Simulation summary

compound & method & remark & minimum energy thermochemically required for the reaction at 0 K [eV] \\
\hline
Br⁻ formation via the gas-phase ion-pair process SeBr + e → Br⁻ + Se⁺ + e & ωB97M-V//ωB97X-D3(BJ) & not checked against measurements & 8.72 \\
the gas-phase dissociative ionization e⁻ + MoCp(NH2) → Mo(NH2) + Cp⁺ + 2 e⁻ & B2GP-PLYP-D3(BJ)//ωB97X-D3(BJ) & not checked against measurements; a structure keeps a stray imaginary mode & 12.32 \\